Calculated properties

Calculations on the triangular-microfaceted close-packed step (B step) between N-terminated (111) terraces of titanium nitride TiN in Fm-3m (stepped (221) surface, terraces 8.6 Å across, non-reconstructed one-layer step, edge termination of second-lowest PBEsol formation energy with chemical potentials halfway between their limits, most undercoordinated atom N (2 neighbors), N-enriched by 0.33 atoms per repeat length compared with bulk and terraces, values for the N with 4 neighbors inside a 2.53 Å radius) with DFT-PBEsol yield an outward relaxation perpendicular to the vicinal surface relative to the bulk-terminated position of -0.19 Å and an average bond length change relative to bulk of -4.7 %. Calculations on single Bi atom on unsupported graphene with a six-carbon hole (one ring) functionalized with F, one per rim atom on all 6 rim atoms with RPBE on r2SCAN+rVV10 geometries (remark: the same calculation in r2SCAN+rVV10 missed its lab check; the highest hop lies on one face, not in the crossing) yield an energy at the penetration transition state, referenced to the free atom of 1.41 eV and an energy of the penetration transition state referenced to the adatom on the pristine sheet of 1.30 eV. Calculations on the gas-phase dissociation ZnMe(dmp) → Zn(dmp) + CH3 (dmp: 3-dimethylaminopropyl) with B2GP-PLYP-D3(BJ)//ωB97X-D3(BJ) (remark: not checked against measurements) yield a BDE at 0 K of 3.11 eV. Calculations on O atom adsorbed on Ru(0001) at an O precoverage of 10.1 nm⁻² (1.59 nm² of surface per periodic cell) with rev-vdW-DF2 yield a net Bader charge of the adsorbate of -0.75 e, an adsorption-induced work function change of 0.05 eV and a maximum harmonic vibrational wavenumber of the adsorbate of 584 cm⁻¹. Calculations on the first intermediate in the aqueous cleavage of the Si-N bond of Si(NHSiH3)2F-NHSiH3 (a cluster model of silicon nitride) by H2F3⁻ (3 further explicit waters, etchant at 1 mol/L, associative path; at this point: adduct) with ωB97M-V/SMD//B3LYP-D4 yield a Si–N(leaving group) Wiberg bond index of 0.74, a net atomic charge of the silicon centre from intrinsic atomic orbitals of 1.81 e and a partial charge on the leaving nitrogen from intrinsic atomic orbital analysis of -1.18 e. With HSE06-D3(BJ) on r2SCAN+rVV10 geometries, we obtain for a parallel bilayer of H-MoTe2 in AbA AbA stacking (in-plane lattice strained -4% along both axes, site letters run upward, cations lowercase and anions uppercase) (remark: not checked against measurements; sensitive to the layer spacing, which this method didn't relax) a ΔE_tot w.r.t. AbA BcB stacking of 158.68 meV per unit cell. With scalar-relativistic CCSD(T), we obtain for the isolated neutral Na–K diatomic system (pair energy minus the sum of the isolated-atom energies, lowest state found) (remark: not checked against measurements) an interaction energy at a separation of 1.5 Å of 9.942 eV, an interaction energy at a separation of 1.6 Å of 6.860 eV, an interaction energy at a separation of 1.8 Å of 3.355 eV, an interaction energy at a separation of 2 Å of 1.682 eV, an interaction energy at a separation of 2.2 Å of 0.795 eV and an interaction energy at a separation of 2.4 Å of 0.257 eV. Calculations on the reaction CoI* → Co* + I* on Si-terminated CoSi2(111) with RPBE//rev-vdW-DF2 (remark: this method puts whole depositions too far uphill) yield a reaction energy E_rxn, non-interacting separate adsorbates of 0.00 eV. With HSE06 on r2SCAN geometries, we obtain for La-doped InGaZnO4 (R3m, 25% of Zn sites substituted, 3.1×10²¹ cm⁻³) (gallium and zinc occupying different crystal layers, neutral dopant superlattice, r2SCAN cell parameters of the undoped host, SOC excluded) (remark: this method missed its lab check) a Moss–Burstein shift from rigid-band filling of the pure host to the same electron concentration of 2.012 eV, an optical effective mass of the undoped host in the rigid-band approximation at the same electron concentration of 0.637 m₀ and an unscreened plasma energy Ep for an equal density of conduction electrons in the frozen band structure of the undoped crystal of 2.58 eV. Calculations on the entrance-channel complex of the gas-phase MoF6 + Si(NH2)(OSiH3)3 → Mo(NH2)F5 + SiF(OSiH3)3 reaction (singlet; second reactant: a molecular model of an amino group on oxide; surface modeled: silicon oxynitride) with ωB97X-D3(BJ) yield a S − S(separated reactants) at 298 K and 1 bar of -195.0 J/(mol K) and a total Hirshfeld charge of the reactant 1 fragment of -0.16 e. With r2SCAN + Landauer transport, we obtain for the Σ89 (994)[1-10] symmetric tilt grain boundary in bcc W (remark: this method missed its lab check; may not be converged) a resistance-area product of 1.35 fΩ m², a ⟨R⟩, average electron reflection probability of 52.9 % and a specific Landauer conductance (per unit area) of 0.3908 ×10¹⁵ S/m². With DFT-r2SCAN, we obtain for the indium antimonide InSb in F-43m (stretched along [111], otherwise unconstrained) a strain energy at 15% tensile strain of 148.9 meV per atom, a strain energy at 17.5% tensile strain of 191.3 meV per atom, a strain energy at 18.8% tensile strain of 212.4 meV per atom and a strain energy at 20% tensile strain of 232.7 meV per atom. With r2SCAN+rVV10//rev-vdW-DF2, we obtain for Ni(EtCp)2 adsorbed on Ni-terminated δ-Ni2Si(100) (axes b < a < c) (remark: the same calculation in rev-vdW-DF2 missed its lab check on binding energies) a harmonic free energy of adsorption at 10 Pa and 200 °C of -0.46 eV, a harmonic free energy of adsorption at 10 Pa and 300 °C of -0.14 eV and a harmonic free energy of adsorption at 10 Pa and 400 °C of 0.18 eV. Calculations on gaseous Me-amd⁻ (singlet, anion of: the neutral radical of the N,N'-dimethylacetamidinato ligand) with ωB97X-D3(BJ) yield a least positive Hirshfeld partial charge among the CH3 groups of -0.09 e, a highest sum of Hirshfeld atomic charges within one CH3 group of -0.07 e, a partial charge per N atom (Hirshfeld) of -0.36 e and a Hirshfeld net atomic charge of the C with no bonded H neighbors of 0.01 e. Calculations on a Ga atom (with a share of the trapped electrons; neighbours O at 1.86, 1.87 and 1.91 Å; nearest metal In at 2.64 Å; 2.85 Å from the defect) at interstitial H (charge -1; as a hydroxyl; nearest metals Zn at 2.7 Å, In at 2.8 Å, Ga at 2.8 Å, In at 3.0 Å and Zn at 3.1 Å) in InGaZnO4 in a low-density amorphous state at 5.24 g/cm³ with LAK on r2SCAN geometries (remark: such values missed their lab check; a learned potential made the glass; metals trap two of the electrons, and in HSE06 such forms are almost never as stable as charge +1; includes a lasting rearrangement of the glass; the sign means little, as η is near 1) yield a C_Q (e²qQ/h) of ⁷¹Ga of 16.5 MHz and a quadrupole asymmetry parameter η of 0.97. With CCSD(T)//ωB97X-D3(BJ), we obtain for the gas-phase dissociative electron attachment e⁻ + Mo(O)Me → MoO⁻ + CH3 (remark: not checked against measurements; some of this molecule's thresholds have a large triples correction; a ground state's spin is unsure) an Eth (thermochemical, 0 K) of 1.62 eV. With rev-vdW-DF2//r2SCAN+rVV10, we obtain for SiH2Cl2 on Si(100)-(2×1) where every dimer carries one OH on one atom and one H on the other, the OH always on the same side of the row (adsorbed without dissociation, 0.85/nm²) (remark: not checked against measurements) a ΔE_ads (negative means binding) of -0.45 eV. Calculations on interstitial Cu in beta-MoSi2 in P6222 with DD-RSH-CAM (remark: a lower state may be missing; this method missed its lab check) yield a highest stable charge q of 1 e and a lowest stable defect charge state of 0.00 e. With r2SCAN+rVV10, we obtain for a free-standing HfO2 slab (parent phase: polar orthorhombic Pca21, orientation: (111), cation layers: 5) (clean slab at +1.5% equibiaxial strain, polar axis along [001]) (remark: not checked against measurements) a cation sublattice layer spacing L1–L2 (L1 at the positive face of the polarization P) of 2.890 Å, a cation sublattice layer spacing L2–L3 (L1 at the positive face of the polarization P) of 2.917 Å, a cation sublattice layer spacing L3–L4 (L1 at the positive face of the polarization P) of 2.912 Å and a cation sublattice layer spacing L4–L5 (L1 at the positive face of the polarization P) of 2.897 Å. Calculations on a molybdenum substitutional on boron in c-BN (q = +1, 2 unpaired spins) with DFT-r2SCAN yield an isotropic on-site force constant of Mo of 38.0 eV/Å². Calculations on the reaction pyridine → C5H4N* + H* (by C-H scission) on model Ru native oxide: disordered RuO2 overlayer on Ru(0001), 3.8 OH per nm² (cell footprint 1.57 nm²) with r2SCAN+rVV10 (remark: one patch of a glass that a learned potential made) yield a q_Bader of the reacting Ru atom at the transition state of 1.30 e, a q_Bader of the reacting O atom at the transition state of -0.87 e, a q_Bader of the reacting C atom at the transition state of 0.30 e and a q_Bader of the reacting H atom at the transition state of 0.39 e. With rev-vdW-DF2, we obtain for the reaction Ni(iPr-amd)2(g) + 2 SiH4(g) → NiSi2(s) + 2 CH3CH(CH3)NCCH2(g) + 2 CH3CN(g) + C2H2(g) + 8 H2(g) (iPr-amd: N,N'-diisopropylacetamidinate) (remark: this method missed its lab check, putting depositions too far uphill) an electronic energy of reaction of 7.20 eV, a reaction free energy at 200 °C with each gas at 1 bar of -1.09 eV, a reaction free energy at 300 °C with each gas at 1 bar of -2.52 eV and a reaction free energy at 400 °C with each gas at 1 bar of -3.97 eV. With transition-state theory on r2SCAN+rVV10, we obtain for a single Mo adatom at a close-packed step on Mo(110) with 50% Bi in the edge row, at every other site (remark: this method missed its lab check on barriers; the adatom is metastable, as it's lower once it enters or rearranges the surface; the slab's magnetism may be an artefact; the added element's arrangement is assumed) a jump rate per path over the step edge to the lower terrace at 25 °C of 1.6e-22 s⁻¹, a jump rate per path over the step edge to the lower terrace at 100 °C of 1.6e-15 s⁻¹, a jump rate per path over the step edge to the lower terrace at 250 °C of 1.5e-07 s⁻¹ and a jump rate per path over the step edge to the lower terrace at 400 °C of 0.0040 s⁻¹. With PBEsol on HSE06 geometries, we obtain for the phosphorus-vacancy pair (P_{Si}–V_{Si}) in alpha-quartz O2Si (charge 0, spin 1/2, about C1 symmetry, nucleus: Si with 4 O at 1.60 to 1.61 Å, 4.16 Å from the atom with the most spin) an atomic spin population (Voronoi partitioning) of 0.000 electrons.